1. gas-phase protolysis MoHCp(CO)3 + HCl → MoHCl(CO)3 + CpH: ωB97M-V//ωB97X-D3(BJ) (remark: this method missed its lab check on activation energies) enthalpic barrier at 298 K from infinitely separated reactants along the singlet reaction path 152.6 kJ mol⁻¹
2. Ti–N bond scission by HF(aq) in the TiF3-NH2 cluster model of an oxidized Ti nitride surface, extra explicit waters: 3, etchant: 1 M, path: new group binds to the metal first: ωB97M-V/SMD//B3LYP-D4 (remark: this method missed its lab check; includes the metal's uptake of water; the metal may hold too few waters) electronic complexation energy (reactant complex minus separated reactants) -161.2 kJ mol⁻¹, relative electronic energy of TS1 (Ti–F formation and H transfer, separated reactants set to zero) -128.3 kJ mol⁻¹, electronic energy change from separated reactants to the intermediate in which the metal has gained a ligand other than water and the bond is still intact -203.1 kJ mol⁻¹, ΔE(TS2, Ti–N cleavage) relative to separated reactants -135.6 kJ mol⁻¹, E_elec(PC) rel. to isolated reactants -212.2 kJ mol⁻¹
3. SiO2(101) (α-cristobalite, 4.9 single silanols/nm²), reaction Ge-O-H* + ZnEt2 → Ge-O-ZnEt* + C2H6 (next cycle's ligand exchange; following O-H* + GeCl4 → O-GeCl3* + HCl and then O-GeCl3* + H2O → O-GeCl2(OH)* + HCl and then O-GeCl2(OH)* + H2O → O-GeCl(OH)2* + HCl and then O-GeCl(OH)2* + H2O → O-Ge(OH)3* + HCl; the grafted Ge is bonded to one O of the surface), 1.63 nm² surface cell: transition-state theory on rev-vdW-DF2//r²SCAN+rVV10 (remark: r2SCAN+rVV10 missed its lab check on barriers) log_10 k(300 °C) for barrier crossing by the adsorbed reactant (k in s⁻¹) 5.9, log_10 k(400 °C) for barrier crossing by the adsorbed reactant (k in s⁻¹) 6.9
4. rhombohedral Ga2O3 (R-3c), corundum lattice, sheared along [1-100] on the (0001) plane, remaining stresses kept at zero: DFT (r2SCAN) (remark: not checked against measurements) engineering shear strain γm corresponding to the stress maximum 21 %
5. a-Al2SiO5, reaction Al-O + HBr → Al-Br + H-O of one molecule with one Al-O bond, lowest value found among bonds of this type: rev-vdW-DF2 on r²SCAN+rVV10 geometries (remark: the same calculation in r2SCAN+rVV10 missed its lab check on reaction energies; a learned potential made the glass; the search is unsure in glasses with a metal) ΔE_rxn (vs. free molecule + empty glass, negative = favourable) -0.63 eV
6. Cl-terminated Si0.5Ge0.5(100)-(2×1) with one Cl per dimer atom, etch step (*Si)SiCl3 + HCl(g) → *SiH + SiCl4(g) (HCl breaking the last Si-Si back bond; once the site has reacted with 2 HCl), Si center with initial d(Si–Cl) = 2.04, 2.04, 2.04 Å and d(Si–Si) = 2.38 Å, breaking the 2.38 Å bond, cell area 1.22 nm²: HSE06-D3(BJ)//r²SCAN+rVV10 (remark: not checked against measurements; includes the strain of a crowded layer; may include the relief of strain in an etched pit; one random arrangement of the alloy) overall reaction energy (isolated reactants to isolated products) -1.01 eV, reaction energy from separated reactants to adsorbed products -1.54 eV, energy required to desorb the volatile reaction product 0.53 eV
7. monoclinic Al7ScN8 (Cm), Sr incorporated on the Sc sublattice, chemically ordered alloy: hybrid DFT (HSE06) (remark: the host's gap may be too narrow; not checked against measurements) charge-state transition level (0/1−) referenced to the VBM 1.64 eV, charge-state transition level (0/1−) under the CBM 3.71 eV
8. Ge (Fd-3m), ordered alloy with Be substituting for 1 of 16 Ge atoms, modeled as electrically neutral Ge15Be in a F-43m cell: DFT-PBEsol mean a-axis lattice parameter in terms of the host cell 5.610 Å
9. amorphous In-Zn-O with In:Zn = 5:1, O atom (bonded to 3 In; 3.75 Å from the defect) at interstitial H (charge -1; as a hydroxyl; nearest metals Zn at 2.2 Å, In at 2.4 Å, In at 2.5 Å, In at 2.7 Å and In at 3.1 Å): DFT (r2SCAN) (remark: not checked against measurements; a learned potential made the glass; the structure isn't a minimum in HSE06; it may ionize in a larger cell; metals trap two of the electrons, and in HSE06 such forms are almost never as stable as charge +1; includes a lasting rearrangement of the glass; without the cell's charged background, about 0.2 eV higher per unit of positive charge; with the core hole its sign may differ) O 1s BE shift (initial state only) vs. mean O BE of the defect-free film -0.32 eV, O 1s binding energy shift without final-state effects, relative to the same atom in the absence of the defect 0.19 eV
10. Ti3SiC2 (P63/mmc), O migration by the interstitial mechanism, at rest O takes a site of C and pushes that atom out: RPBE on rescaled r²SCAN geometries (remark: not checked against measurements; the lowest interstitial has a host atom off its site, which may take a high barrier to reach; reaching this path from the most stable site may cost more) migration energy Em within the (001) plane excluding ZPE 1.08 eV, energy barrier to diffusion parallel to the (001) plane with zero-point vibrational energy from r2SCAN 1.05 eV
11. zinc blende AlN with Be on 8.33% of the cation sites and Si on 8.33% of the cation sites, stress-free, one quasi-random Al40Be4Si4N48 cell: DFT (r2SCAN) (remark: not checked against measurements) total energy relative to the wurtzite structure 18.5 meV per formula unit
12. anatase (TiO2), Pd incorporated on the Ti sublattice: hybrid DFT (HSE06) (remark: less sure for a partly filled d or f shell; a charge may not be stable; the host's gap is unsure) charge-state transition level (2−/3−) referenced to the VBM 3.45 eV, charge-state transition level (2−/3−) under the CBM 0.22 eV
13. surface reaction SiH2I2_ad → SiH2I_ad + I_ad on Si-terminated Mo3Si(110) in the presence of 14.8 coadsorbed F per nm², 1.35 nm² surface supercell: harmonic transition-state theory on optB88-vdW//rev-vdW-DF2 (remark: the same calculation in rev-vdW-DF2 missed its lab check on clean surfaces' barriers; the surface itself rearranges; the layer rearranges into a lower form than its reference; an adsorbed state may be short-lived; it may split as it lands; the layer has a lower arrangement that the search missed; counts from the reactant's rearranged layer; the top may be too high, as its layer is in a higher form than the reactant's; may include a further rebuilding of the surface; only an estimate, as no saddle converged) decadic logarithm of the forward rate coefficient in s⁻¹ at 200 °C -15.4, decadic logarithm of the forward rate coefficient in s⁻¹ at 300 °C -10.7, decadic logarithm of the forward rate coefficient in s⁻¹ at 400 °C -7.4
14. surface-hydroxylated m-HfO2(001) (7.6 OH_br/nm²), O atom (bonded to C; accepting an H bond from O) of intact adsorbed CO2, adsorbate coverage of 0.95 per nm²: HSE06 ΔSCF on r²SCAN+rVV10 geometries (remark: its lab check passed, but had no case like this; a bond of the surface opens) binding energy Eb of the oxygen 1s level with respect to the vacuum level of the surface without adsorbates (calibrated to one measured line) 536.28 eV, O 1s relative binding energy (substrate line set to zero) 0.97 eV
15. reconstructed β-Si3N4(0001) without any termination, one impact of a neutral 25 eV Br atom, along the surface normal, targeted 0.1 Å off the highest Si atom, path 0.10 Å from Si (0.6 Å below the top) and 1.66 Å from N (at the top), 0 K slab: r²SCAN+rVV10 on r²SCAN geometries (remark: not checked against measurements; one trajectory, not a mean; too near zero to tell its sign) post-impact energy change, relaxed slab holding the Br plus departed species at rest, referenced to the pristine slab plus free projectile -0.61 eV
16. gas-phase protolysis SiH3N(CH3)2 + CH3CH(CH3)OH → SiH2(N(CH3)2)(OCH(CH3)2) + H2: transition-state theory with Eckart tunneling on CCSD(T)//ωB97X-D3(BJ) (remark: the same calculation in ωB97M-V missed its lab check on rates) decadic logarithm of the reaction rate constant in cm³ per molecule per second at 100 °C in the high-pressure limit -31.7, decadic logarithm of the reaction rate constant in cm³ per molecule per second at 200 °C in the high-pressure limit -28.5, decadic logarithm of the reaction rate constant in cm³ per molecule per second at 300 °C in the high-pressure limit -26.4, decadic logarithm of the reaction rate constant in cm³ per molecule per second at 400 °C in the high-pressure limit -24.8
17. amorphous In-Ga-Zn-O (In:Ga:Zn = 1:3:6), Ga atom (bonded to 4 O; 3.59 Å from the defect) at interstitial H (charge -1; as H on metal; nearest metals Zn at 1.7 Å, Zn at 1.7 Å, Ga at 2.9 Å, Zn at 3.1 Å and Ga at 3.4 Å): LAK on r²SCAN geometries (remark: such values missed their lab check; a learned potential made the glass; usually not the lowest form at this charge) ⁷¹Ga quadrupole coupling C_Q (eQV_zz/h) 13.7 MHz
18. polar orthorhombic (Pca21) Hf0.5Zr0.5O2 with Er on 6.25% of the cation sites and compensating vacancies on 1.56% of the O sites, (111) film at 0% biaxial strain, one quasi-random Hf15Zr15Er2O63 cell, uniform polarization reversal with oxygen crossing the cation planes, through Pbcm: HSE06 on r²SCAN+rVV10 geometries (remark: not checked against measurements) switching barrier Eb 177.0 meV per formula unit
19. substitutional fluorine impurity (F_O) in amorphous In-Ga-Zn-O of composition In:Ga:Zn = 3:1:2, on O site, pre-defect bond distances 1.95 Å to Ga and 2.08/2.19/2.27 Å to In: HSE06 (relaxed in HSE06) (remark: a learned potential made the glass; not checked against measurements; one site in one model) Fermi level, counted upwards from the conduction band minimum, at which the ion takes two electrons and parts into a neutral O vacancy and a distant ion (charge +1) -0.02 eV
20. hexagonal Ru (P63/mmc), complex of an interstitial O atom and a substitutional P_Ru defect, supercell, N_sites = 96: PBEsol on rescaled r²SCAN geometries (remark: not checked against measurements; only an order of magnitude, with no vibrational entropy) equilibrium log₁₀[c_pair/(c1 c2)] in dilute solution at 100 °C (c1 and c2 for unpaired atoms, all concentrations per host atom) 19.6, equilibrium log₁₀[c_pair/(c1 c2)] in dilute solution at 400 °C (c1 and c2 for unpaired atoms, all concentrations per host atom) 11.3
21. bcc W bicrystal with Si at its Σ3 (110) twist boundary, one impurity atom per 0.85 nm²: DFT (r2SCAN) (remark: only its sign was checked against measurements) Rice-Wang strengthening energy per solute atom (positive = strengthening, negative = embrittling), solute in its most stable site on either fracture surface -1.33 eV, ΔW_sep per unit area with the solute on its preferred fracture surface, at the most stable site -0.25 J m-2
22. 2H-WS2 (P63/mmc) with Ge on 2.08% of the S sites (7.7×10²⁰ cm⁻³), bulk layered crystal, periodic array of neutral dopants, at the undoped r2SCAN+rVV10 lattice, site symmetry 3m, no spin-orbit coupling: r²SCAN on r²SCAN+rVV10 geometries (remark: not checked against measurements; another form is close in energy, and other methods may prefer it; a negative gap means that bands overlap; its carriers are neither clearly free nor bound) calculated gap between occupied and unoccupied bands of the doped supercell at the sampled k-points -0.030 eV
23. the transition state of the gas-phase ligand exchange MoOCl4 + Ga(CH3)3 → MoO(CH3)Cl3 + Ga(CH3)2Cl, singlet path: ωB97X-D3(BJ) absolute value of the imaginary frequency 93 cm^-1, Hirshfeld fragment charge (first reactant) -0.04 e
24. WSi2 (I4/mmm), 0.2 at.% excess Si: r²SCAN + transition-state theory with r²SCAN vibrations (remark: this method missed its lab check on diffusion in compounds; may not be converged with the cell's size; a lower path may exist) activation energy for net-transport (non-tracer) diffusion of Si in the basal plane at 300 °C 3.69 eV, common logarithm of the basal-plane net-transport diffusivity (not the tracer value) of silicon in cm²/s at 100 °C -49.6, common logarithm of the basal-plane net-transport diffusivity (not the tracer value) of silicon in cm²/s at 300 °C -32.2, common logarithm of the basal-plane net-transport diffusivity (not the tracer value) of silicon in cm²/s at 400 °C -27.3, frequency factor D0 for net silicon transport perpendicular to the c axis (not tracer diffusion) 2 cm²/s, activation volume of the non-tracer, net-transport diffusivity of Si within the ab plane 1.29 atomic volumes
25. the reaction Co(CO)3(NO)* → Co(CO)3* + NO* on Si-terminated CoSi2(111) precovered with 5.4 CH3 per nm², 1.12 nm² cell: harmonic transition-state theory on RPBE//rev-vdW-DF2 (remark: the surface itself rearranges; may be too fast, as any rise to the separated fragments isn't counted; the reactant is unbound in this method, so this means little) decadic logarithm of the forward rate coefficient in s⁻¹ at 200 °C 8.2, decadic logarithm of the forward rate coefficient in s⁻¹ at 300 °C 9.0, decadic logarithm of the forward rate coefficient in s⁻¹ at 400 °C 9.6
26. Al0.67Sc0.33N with dual cation substitution by Mg (8.33%) and Si (8.33%) in the layered-hexagonal (h-BN-type) phase, layers held planar, zero external stress, random alloy modelled by one Al24Sc16Si4Mg4N48 SQS: r²SCAN+rVV10 V/N_cation 21.92 Å³, axial ratio c/a 1.244
27. Si vacancy near the 4H-SiC/nitrided SiO2 interface, polar faces, 0.6 Å into the 4H-SiC from interface 1, the Si face, (0001), of 4H-SiC against nitrided SiO2, at a site bonded to 3 C + 1 N, Fermi level at the VBM of 4H-SiC, against Si: hybrid DFT (HSE06) (remark: one site in one model; the defect moves or rebonds away from this site; not checked against measurements) E^f (q = +2) 4.40 eV, E^f (q = +1) 5.75 eV, E^f (q = 0) 7.58 eV
28. (Nd, Ta) co-doped rutile TiO2 with 1 Nd and 1 Ta on Ti sites in 16 formula units, most stable of the configurations tested, unstressed, monoclinic Cm, axes as in ideal rutile with a ≤ b: PBEsol on r²SCAN+rVV10 geometries (remark: this method missed its lab check; the rutile cell is partly reconstructed; the rutile cell can't hold a distortion that may lower it) optical dielectric constant ε_opt (E ∥ a) 6.94, relative permittivity at optical frequencies for E ∥ b 6.94, high-frequency relative permittivity parallel to the c axis 7.97
29. amorphous In-Ga-O with In:Ga = 1:1, O atom (of a hydroxyl; neighbours Ga at 1.98 Å (which has 5 O), In at 2.03 Å (4 O); H at 0.990 Å; 0.99 Å from the defect) at interstitial H (charge +1; as a hydroxyl; nearest metals In at 2.4 Å, Ga at 2.4 Å, Ga at 2.5 Å, In at 2.6 Å and In at 3.8 Å): r²SCAN with a full core hole (remark: such values missed their lab check; a learned potential made the glass) O K-edge onset energy relative to that of the same atom in the defect-free cell 1.64 eV, defect-induced shift of the same atom's O K-edge absorption centroid 1.00 eV
30. amorphous GeSe with one added Ru atom, for q = +2, averaged over cells with only the lowest-energy site of each counted: DFT (r2SCAN) (remark: this method missed its lab check; a learned potential made the glass) distance from Ru to its nearest neighbor 2.35 Å
31. bare bixbyite In2O3(111), recoil ejection of O from the surface, one run with a 7.885 eV kick on the outermost O, 3-fold O-In bonded to the surface, 50° from the outward normal at a random open azimuth, 1.78 nm² surface cell at 0 K: r²SCAN molecular dynamics O rise (t = 8.68 fs) 0.52 Å, O rise (t = 19.33 fs) 1.05 Å, O rise (t = 32.54 fs) 1.54 Å, O rise (t = 52.5 fs) 2.04 Å
32. SiH3Cl* dissociation to SiH3* + Cl* on the (112) face of Si-terminated tetragonal MoSi2 carrying 1.8 C6H6 per nm², 1.65 nm² surface supercell: harmonic transition-state theory on optB88-vdW//rev-vdW-DF2 (remark: the same calculation in rev-vdW-DF2 missed its lab check on clean surfaces' barriers) decadic logarithm of the forward rate coefficient in s⁻¹ at 200 °C 4.1, decadic logarithm of the forward rate coefficient in s⁻¹ at 300 °C 5.3, decadic logarithm of the forward rate coefficient in s⁻¹ at 400 °C 6.2, log₁₀ of the reaction probability per gas-surface collision at 300 °C, without blocking by the layer -5.1